Relaxed structures from a DFT study of interstitial Cl at the perfect screw dislocation in Ge (Fd-3m)

They can include metastable forms and reference structures, such as a clean host or a free molecule. Learned potentials proposed many of the starting structures, and made any amorphous part.

The defect in the dipole's cell (ClGe576, charge -1), relaxed in r2SCAN:
577
Lattice="21.2816 -19.7002 2.0054 20.7081 19.7002 -2.014 0 0 16.0607" pbc="T T T"
Ge 30.163 10.261 -0.978
Ge 13.865 6.902 -0.659
Ge 13.87 9.36 -0.728
Ge 27.83 9.487 -0.745
Ge 16.188 10.197 -0.59
Ge 23.169 10.287 -0.552
Ge 16.19 12.655 -0.57
Ge 25.484 13.597 -0.595
Ge 18.551 6.133 -0.484
Ge 25.513 6.195 -0.534
Ge 20.863 6.98 -0.464
Ge 20.854 9.44 -0.515
Ge 23.167 12.748 -0.51
Ge 18.502 13.502 -0.48
Ge 25.526 3.738 -0.376
Ge 18.482 15.961 -0.354
Ge 23.222 2.889 -0.286
Ge 18.58 3.677 -0.331
Ge 20.786 16.819 -0.324
Ge 34.126 2.572 -0.238
Ge 20.725 19.274 -0.075
Ge 16.446 0.377 -0.03
Ge 40.822 0.399 -0.021
Ge 14.189 -0.476 0.051
Ge 5.843 0.476 0.094
Ge 30.075 0.55 0.309
Ge 36.24 3.643 0.292
Ge 25.75 -3.666 0.408
Ge 14.116 -2.94 0.368
Ge 5.718 2.923 0.375
Ge 28.07 -2.825 0.552
Ge 8.049 3.672 0.626
Ge 11.839 -3.877 0.663
Ge 8.047 6.151 0.731
Ge 11.825 -6.296 0.75
Ge 30.459 -6.968 0.867
Ge 31.326 6.957 0.903
Ge 10.359 9.421 1.006
Ge 31.353 9.426 0.975
Ge 9.47 -6.982 1.103
Ge 10.361 6.953 1.089
Ge 32.774 -6.165 1.214
Ge 12.694 10.194 1.23
Ge 32.771 -3.683 1.311
Ge 28.973 6.283 1.26
Ge 26.667 10.297 1.308
Ge 7.065 -2.764 1.444
Ge 12.752 2.797 1.407
Ge 28.994 3.865 1.368
Ge 15.049 6.104 1.399
Ge 17.362 9.394 1.436
Ge 24.343 9.473 1.44
Ge 26.672 12.765 1.36
Ge 15.013 13.477 1.417
Ge 35.107 -2.94 1.537
Ge 17.369 6.936 1.494
Ge 24.349 7.013 1.48
Ge 19.677 10.24 1.489
Ge 19.67 12.698 1.523
Ge 21.982 13.545 1.518
Ge 4.754 -3.635 1.57
Cl 32.726 2.407 1.648
Ge 26.708 2.913 1.629
Ge 15.069 3.643 1.555
Ge 22.036 6.164 1.552
Ge 10.754 -0.571 1.674
Ge 19.753 2.852 1.713
Ge 22.055 3.705 1.699
Ge 21.953 16.002 1.656
Ge 34.991 -0.486 1.809
Ge 26.639 0.448 1.925
Ge 37.312 0.353 1.945
Ge 17.538 -0.457 2.039
Ge 24.377 -0.4 2.004
Ge 2.297 0.44 1.977
Ge 12.969 0.369 1.964
Ge 19.839 0.399 1.988
Ge 6.969 -0.339 2.131
Ge 20.048 -16.846 2.252
Ge 22.351 -15.985 2.284
Ge 22.236 -3.7 2.302
Ge 17.593 -2.914 2.274
Ge 24.541 -2.847 2.347
Ge 37.246 2.797 2.335
Ge 22.323 -13.527 2.426
Ge 19.955 -7.001 2.437
Ge 22.269 -6.157 2.448
Ge 15.287 -3.758 2.378
Ge 4.549 3.744 2.386
Ge 17.663 -12.763 2.47
Ge 24.637 -12.684 2.509
Ge 17.649 -10.301 2.523
Ge 24.634 -10.224 2.541
Ge 19.967 -9.46 2.478
Ge 15.299 -6.215 2.522
Ge 15.337 -13.599 2.551
Ge 26.955 -6.921 2.619
Ge 10.624 -2.899 2.604
Ge 12.98 -9.503 2.738
Ge 26.951 -9.379 2.682
Ge 12.986 -7.05 2.745
Ge 29.306 -3.646 2.69
Ge 29.292 -6.122 2.812
Ge 9.203 3.007 2.76
Ge 32.503 6.252 2.91
Ge 9.102 0.598 3.046
Ge 30.079 0.615 2.985
Ge 30.166 10.274 3.038
Ge 33.978 -7.051 3.221
Ge 8.294 -6.117 3.17
Ge 11.549 6.114 3.168
Ge 8.317 -3.648 3.292
Ge 31.619 -2.881 3.346
Ge 11.552 3.643 3.316
Ge 27.827 7.032 3.331
Ge 13.863 9.397 3.292
Ge 27.834 9.491 3.299
Ge 29.971 3.025 3.439
Ge 32.254 3.889 3.426
Ge 13.871 6.931 3.362
Ge 16.189 10.208 3.422
Ge 16.183 12.665 3.439
Ge 25.481 13.584 3.404
Ge 36.286 -3.765 3.542
Ge 18.544 6.123 3.527
Ge 25.51 6.2 3.489
Ge 20.858 6.973 3.545
Ge 20.852 9.432 3.496
Ge 23.167 10.279 3.459
Ge 23.165 12.738 3.499
Ge 18.497 13.51 3.534
Ge 3.546 -2.835 3.632
Ge 16.26 2.815 3.623
Ge 25.529 3.742 3.628
Ge 38.593 -2.92 3.672
Ge 23.226 2.89 3.729
Ge 18.57 3.665 3.679
Ge 18.477 15.97 3.664
Ge 20.78 16.824 3.694
Ge 38.546 -0.461 3.907
Ge 27.955 -0.341 3.893
Ge 3.384 -0.391 3.977
Ge 21.003 -0.424 4.027
Ge 16.307 0.369 3.991
Ge 23.286 0.435 4.002
Ge 33.965 0.365 3.969
Ge 40.846 0.398 3.966
Ge 20.704 19.276 3.967
Ge 13.989 -0.493 4.098
Ge 5.638 0.468 4.074
Ge 23.529 -16.807 4.263
Ge 18.856 -16.034 4.297
Ge 18.762 -3.733 4.3
Ge 21.068 -2.88 4.279
Ge 31.749 -0.563 4.314
Ge 21.149 -12.723 4.444
Ge 18.788 -6.191 4.438
Ge 25.74 -3.643 4.421
Ge 14.113 -2.941 4.382
Ge 5.715 2.927 4.39
Ge 36.057 3.651 4.416
Ge 18.831 -13.573 4.457
Ge 25.809 -13.5 4.52
Ge 21.14 -10.261 4.489
Ge 23.46 -9.418 4.533
Ge 16.473 -7.031 4.518
Ge 23.452 -6.956 4.482
Ge 28.054 -2.778 4.545
Ge 14.17 -12.794 4.642
Ge 16.479 -9.491 4.552
Ge 25.771 -6.11 4.579
Ge 11.78 -3.687 4.637
Ge 28.13 -12.685 4.693
Ge 14.161 -10.332 4.696
Ge 28.13 -10.228 4.706
Ge 7.992 3.861 4.679
Ge 11.777 -6.167 4.751
Ge 33.795 2.735 4.848
Ge 8.002 6.28 4.76
Ge 30.464 -6.984 4.888
Ge 30.457 -9.445 4.961
Ge 31.317 7.029 4.999
Ge 10.363 9.427 5.022
Ge 31.333 9.479 5.016
Ge 9.46 -6.96 5.118
Ge 10.356 6.967 5.097
Ge 32.818 -6.292 5.215
Ge 32.832 -3.87 5.289
Ge 29.003 6.184 5.311
Ge 12.692 10.209 5.274
Ge 26.651 10.325 5.325
Ge 7.071 -2.802 5.416
Ge 15.048 6.088 5.41
Ge 17.364 9.389 5.445
Ge 26.655 12.78 5.379
Ge 15.02 13.468 5.441
Ge 12.764 2.758 5.451
Ge 28.902 3.712 5.528
Ge 17.369 6.93 5.507
Ge 24.338 7.014 5.499
Ge 24.338 9.474 5.455
Ge 19.681 10.237 5.5
Ge 19.677 12.698 5.531
Ge 21.992 13.549 5.528
Ge 4.758 -3.655 5.567
Ge 35.12 -2.96 5.551
Ge 15.078 3.621 5.574
Ge 22.027 6.169 5.567
Ge 9.072 0.552 5.686
Ge 19.748 2.855 5.723
Ge 26.613 2.919 5.69
Ge 22.051 3.711 5.71
Ge 21.966 16.009 5.663
Ge 35.207 -0.507 5.864
Ge 26.816 0.472 5.924
Ge 17.534 -0.458 6.003
Ge 6.855 -0.381 5.989
Ge 24.503 -0.394 6.019
Ge 2.293 0.437 6.044
Ge 19.817 0.4 5.976
Ge 37.454 0.369 5.974
Ge 12.853 0.323 6.127
Ge 20.055 -16.849 6.26
Ge 22.357 -15.993 6.288
Ge 22.244 -3.691 6.322
Ge 17.586 -2.912 6.281
Ge 37.298 2.816 6.328
Ge 22.329 -13.534 6.439
Ge 15.282 -3.76 6.397
Ge 24.554 -2.841 6.375
Ge 4.546 3.745 6.396
Ge 17.66 -12.756 6.493
Ge 24.643 -12.689 6.523
Ge 17.652 -10.296 6.545
Ge 19.969 -9.454 6.497
Ge 19.96 -6.995 6.456
Ge 15.3 -6.217 6.53
Ge 22.275 -6.15 6.465
Ge 15.339 -13.592 6.615
Ge 24.633 -10.232 6.556
Ge 26.95 -6.951 6.626
Ge 9.204 2.875 6.624
Ge 12.974 -9.492 6.731
Ge 26.958 -9.416 6.69
Ge 12.977 -7.032 6.708
Ge 29.271 -3.658 6.672
Ge 29.272 -6.13 6.819
Ge 10.624 -3.023 6.769
Ge 31.727 -0.6 6.948
Ge 32.472 3.68 6.859
Ge 32.513 6.148 6.915
Ge 10.724 -0.614 7.06
Ge 30.156 10.289 7.077
Ge 8.275 -6.115 7.196
Ge 31.624 -3.015 7.214
Ge 11.529 6.106 7.175
Ge 33.976 -7.035 7.284
Ge 8.272 -3.648 7.331
Ge 11.513 3.633 7.298
Ge 27.81 7.057 7.312
Ge 13.871 9.358 7.299
Ge 27.823 9.505 7.295
Ge 13.866 6.901 7.369
Ge 16.192 10.189 7.435
Ge 16.197 12.643 7.448
Ge 25.486 13.597 7.434
Ge 30.166 2.912 7.487
Ge 18.551 6.135 7.546
Ge 25.503 6.202 7.505
Ge 20.855 9.44 7.514
Ge 23.171 10.288 7.478
Ge 23.167 12.749 7.518
Ge 18.506 13.498 7.545
Ge 36.29 -3.779 7.554
Ge 3.57 -2.839 7.636
Ge 16.279 2.824 7.65
Ge 20.863 6.981 7.566
Ge 38.59 -2.92 7.696
Ge 18.583 3.678 7.698
Ge 25.481 3.746 7.686
Ge 18.491 15.957 7.67
Ge 20.793 16.818 7.703
Ge 33.881 0.332 7.791
Ge 23.191 2.89 7.754
Ge 20.739 19.273 7.946
Ge 38.547 -0.465 7.97
Ge 3.531 -0.389 7.995
Ge 20.976 -0.425 8.018
Ge 27.853 -0.382 8.049
Ge 16.446 0.378 8
Ge 23.274 0.433 7.973
Ge 40.826 0.4 8.008
Ge 14.189 -0.475 8.08
Ge 5.844 0.482 8.119
Ge 23.523 -16.805 8.284
Ge 18.889 -16.024 8.305
Ge 18.756 -3.726 8.312
Ge 21.061 -2.878 8.291
Ge 30.068 0.562 8.341
Ge 25.751 -3.664 8.439
Ge 14.115 -2.938 8.399
Ge 5.721 2.927 8.4
Ge 36.075 3.622 8.387
Ge 18.845 -13.567 8.468
Ge 25.811 -13.499 8.544
Ge 21.156 -12.719 8.454
Ge 21.145 -10.261 8.502
Ge 23.462 -9.419 8.547
Ge 16.467 -7.028 8.535
Ge 23.452 -6.961 8.498
Ge 18.782 -6.185 8.452
Ge 16.475 -9.487 8.569
Ge 25.771 -6.125 8.591
Ge 28.068 -2.816 8.585
Ge 33.777 2.726 8.618
Ge 14.142 -12.764 8.663
Ge 14.147 -10.298 8.716
Ge 11.835 -3.872 8.693
Ge 8.052 3.672 8.653
Ge 28.124 -12.664 8.759
Ge 28.126 -10.211 8.752
Ge 11.824 -6.291 8.784
Ge 8.048 6.15 8.759
Ge 30.46 -6.972 8.895
Ge 30.462 -9.439 8.977
Ge 31.335 7.004 8.978
Ge 10.359 9.417 9.035
Ge 31.35 9.457 9.024
Ge 9.463 -6.958 9.136
Ge 10.361 6.951 9.118
Ge 32.777 -6.174 9.242
Ge 32.785 -3.697 9.337
Ge 28.984 6.292 9.296
Ge 12.696 10.188 9.259
Ge 26.665 10.307 9.349
Ge 12.753 2.797 9.437
Ge 28.954 3.872 9.422
Ge 15.049 6.105 9.429
Ge 26.67 12.773 9.395
Ge 15.026 13.447 9.437
Ge 7.065 -2.765 9.47
Ge 17.369 6.937 9.526
Ge 24.344 7.02 9.519
Ge 17.363 9.395 9.467
Ge 24.341 9.479 9.474
Ge 19.678 10.24 9.519
Ge 21.984 13.545 9.55
Ge 4.752 -3.635 9.597
Ge 35.124 -2.961 9.556
Ge 15.07 3.644 9.586
Ge 22.032 6.167 9.587
Ge 19.671 12.698 9.553
Ge 10.754 -0.568 9.703
Ge 19.745 2.854 9.75
Ge 26.684 2.925 9.676
Ge 22.044 3.708 9.743
Ge 21.955 16.003 9.685
Ge 35.002 -0.519 9.811
Ge 24.374 -0.399 10.039
Ge 2.308 0.439 10.003
Ge 12.97 0.369 9.995
Ge 19.838 0.401 10.021
Ge 37.315 0.364 9.972
Ge 26.63 0.459 9.964
Ge 17.538 -0.455 10.07
Ge 6.971 -0.336 10.153
Ge 20.063 -16.845 10.276
Ge 22.361 -15.983 10.307
Ge 22.238 -3.699 10.334
Ge 17.595 -2.911 10.306
Ge 37.287 2.817 10.325
Ge 15.289 -3.755 10.409
Ge 24.542 -2.846 10.378
Ge 4.559 3.746 10.412
Ge 22.326 -13.525 10.454
Ge 17.659 -12.763 10.5
Ge 24.638 -12.682 10.538
Ge 19.968 -9.458 10.508
Ge 19.957 -6.999 10.467
Ge 22.27 -6.155 10.478
Ge 15.341 -13.611 10.601
Ge 17.652 -10.302 10.557
Ge 24.635 -10.223 10.572
Ge 26.955 -6.923 10.648
Ge 15.301 -6.211 10.554
Ge 10.625 -2.894 10.641
Ge 26.951 -9.38 10.712
Ge 29.309 -3.655 10.715
Ge 32.511 3.658 10.655
Ge 12.981 -9.491 10.776
Ge 12.988 -7.042 10.777
Ge 29.292 -6.127 10.84
Ge 9.202 3.007 10.79
Ge 32.538 6.117 10.889
Ge 30.088 0.61 10.977
Ge 9.103 0.598 11.078
Ge 30.165 10.286 11.081
Ge 33.981 -7.06 11.248
Ge 8.295 -6.111 11.214
Ge 11.549 6.113 11.199
Ge 8.313 -3.641 11.323
Ge 30.188 3.015 11.327
Ge 11.552 3.642 11.346
Ge 13.863 9.396 11.324
Ge 27.836 9.495 11.335
Ge 31.625 -2.901 11.362
Ge 13.871 6.931 11.393
Ge 27.83 7.036 11.359
Ge 25.481 13.586 11.441
Ge 36.312 -3.808 11.541
Ge 25.513 6.203 11.523
Ge 20.851 9.434 11.529
Ge 16.19 10.207 11.457
Ge 23.166 10.281 11.495
Ge 16.184 12.663 11.475
Ge 23.164 12.74 11.533
Ge 18.542 6.126 11.561
Ge 20.856 6.975 11.58
Ge 18.498 13.509 11.566
Ge 38.606 -2.927 11.693
Ge 3.55 -2.837 11.664
Ge 16.258 2.816 11.657
Ge 18.567 3.667 11.715
Ge 25.522 3.745 11.673
Ge 18.478 15.969 11.694
Ge 20.782 16.822 11.727
Ge 23.223 2.891 11.769
Ge 38.574 -0.466 11.909
Ge 27.968 -0.343 11.913
Ge 33.987 0.345 11.93
Ge 3.386 -0.392 12.007
Ge 16.307 0.37 12.023
Ge 23.284 0.437 12.035
Ge 40.868 0.397 11.985
Ge 20.705 19.277 11.997
Ge 13.989 -0.491 12.13
Ge 21.003 -0.423 12.059
Ge 5.642 0.462 12.104
Ge 23.544 -16.807 12.283
Ge 18.886 -16.029 12.311
Ge 18.765 -3.731 12.33
Ge 21.07 -2.878 12.309
Ge 31.766 -0.576 12.289
Ge 14.115 -2.939 12.413
Ge 5.715 2.924 12.421
Ge 36.096 3.639 12.386
Ge 18.841 -13.57 12.48
Ge 25.81 -13.499 12.549
Ge 21.155 -12.719 12.473
Ge 21.144 -10.258 12.518
Ge 16.477 -7.028 12.548
Ge 23.454 -6.954 12.512
Ge 18.791 -6.188 12.468
Ge 25.745 -3.643 12.451
Ge 33.783 2.771 12.484
Ge 16.48 -9.487 12.579
Ge 23.462 -9.415 12.563
Ge 25.773 -6.109 12.608
Ge 28.063 -2.781 12.57
Ge 14.159 -12.786 12.656
Ge 28.131 -12.686 12.723
Ge 14.166 -10.331 12.728
Ge 28.129 -10.23 12.736
Ge 11.783 -3.685 12.671
Ge 7.993 3.859 12.712
Ge 11.78 -6.163 12.785
Ge 8.002 6.279 12.792
Ge 30.464 -6.992 12.915
Ge 30.457 -9.451 12.991
Ge 31.345 6.973 12.955
Ge 31.349 9.433 13.023
Ge 10.356 6.967 13.129
Ge 10.363 9.427 13.054
Ge 9.463 -6.954 13.161
Ge 32.818 -6.305 13.242
Ge 32.831 -3.887 13.309
Ge 29.032 6.161 13.312
Ge 12.692 10.209 13.307
Ge 29.019 3.684 13.443
Ge 15.047 6.088 13.443
Ge 26.65 10.324 13.357
Ge 26.656 12.779 13.414
Ge 35.146 -3.036 13.54
Ge 7.078 -2.81 13.461
Ge 12.761 2.758 13.484
Ge 17.367 6.931 13.542
Ge 24.339 7.014 13.53
Ge 17.362 9.392 13.482
Ge 24.338 9.474 13.49
Ge 19.679 10.239 13.534
Ge 15.017 13.47 13.48
Ge 4.759 -3.654 13.602
Ge 15.075 3.621 13.607
Ge 22.027 6.168 13.599
Ge 19.674 12.699 13.565
Ge 21.99 13.55 13.563
Ge 9.073 0.55 13.72
Ge 26.695 2.92 13.685
Ge 22.052 3.711 13.747
Ge 21.966 16.01 13.698
Ge 35.273 -0.605 13.756
Ge 19.748 2.855 13.758
Ge 26.83 0.47 13.942
Ge 17.534 -0.458 14.035
Ge 6.857 -0.386 14.022
Ge 24.512 -0.392 14.046
Ge 19.816 0.4 14.008
Ge 37.484 0.35 13.972
Ge 2.296 0.435 14.077
Ge 12.853 0.323 14.159
Ge 20.093 -16.848 14.263
Ge 22.385 -15.991 14.311
Ge 17.587 -2.912 14.311
Ge 37.375 2.811 14.277
Ge 15.285 -3.761 14.427
Ge 22.248 -3.689 14.352
Ge 24.559 -2.839 14.403
Ge 4.546 3.742 14.431
Ge 22.334 -13.532 14.467
Ge 17.665 -12.754 14.513
Ge 19.971 -9.452 14.526
Ge 19.961 -6.993 14.486
Ge 22.277 -6.148 14.495
Ge 32.442 3.651 14.531
Ge 15.35 -13.601 14.611
Ge 24.646 -12.687 14.554
Ge 17.654 -10.294 14.57
Ge 24.635 -10.229 14.586
Ge 15.301 -6.217 14.559
Ge 26.96 -9.415 14.72
Ge 12.98 -7.035 14.739
Ge 26.951 -6.95 14.656
Ge 29.276 -3.663 14.699
Ge 9.202 2.874 14.658
Ge 12.974 -9.494 14.752
Ge 29.276 -6.133 14.847
Ge 10.627 -3.025 14.801
Ge 31.723 -0.604 14.925
Ge 32.535 6.108 14.882
Ge 10.726 -0.616 15.092
Ge 8.277 -6.117 15.235
Ge 31.629 -3.015 15.232
Ge 11.528 6.107 15.207
Ge 33.973 -7.034 15.318
Ge 11.511 3.634 15.33
Ge 27.823 7.035 15.315
Ge 8.281 -3.653 15.377
Ge 30.196 2.877 15.465
Ge 36.285 -3.775 15.594
Ge 38.588 -2.923 15.727
Ge 3.57 -2.839 15.671
Ge 33.986 0.133 15.674
Ge 16.277 2.823 15.681
Ge 38.543 -0.468 15.994
Ge 3.527 -0.39 16.032
Ge 20.979 -0.424 16.047
Ge 23.279 0.432 15.999
Ge 27.862 -0.397 16.067
Ge 23.522 -16.806 16.32
Ge 18.945 -16.021 16.301
Ge 18.756 -3.727 16.342
Ge 21.062 -2.878 16.32
Ge 18.848 -13.565 16.49
Ge 21.16 -12.718 16.484
Ge 21.145 -10.26 16.531
Ge 23.452 -6.96 16.528
Ge 18.781 -6.186 16.482
Ge 25.812 -13.5 16.575
Ge 16.474 -9.489 16.594
Ge 23.462 -9.419 16.577
Ge 16.466 -7.03 16.564
Ge 25.771 -6.127 16.621
Ge 14.152 -12.774 16.658
Ge 14.146 -10.305 16.736
Ge 28.125 -12.664 16.791
Ge 28.126 -10.21 16.783
Ge 30.462 -9.436 17.008
